crystal & symmetry & case & method & surface energy γ [J/m^2] \\
\hline
NbO(PO4) & P21/c & (100) surface & DFT-r2SCAN & 0.7 \\
Ta2FeOsAl2 & Cmcm & (110) surface & DFT-r2SCAN & 2.3 \\
Li5IrPd4In6 & F-43m & (111) surface & r2SCAN+rVV10 & 1.0 \\
pyrochlore lanthanum cerate(3 3 1) slab & - & alternative termination & r2SCAN+rVV10 & 1.2 \\
tetragonal TlSc$_2$LaN & P4/mmm & (001)-oriented surface & DFT-r2SCAN & 0.7 \\
germanium dioxide(1 0 1) slab & C2/c & - & DFT-r2SCAN & 0.8 \\
LuAlO3 & Pnma & (100) surface & DFT-r2SCAN & 1.9 \\
Nb2WO8 & P21/m & (110) surface & r2SCAN+rVV10 & 0.9 \\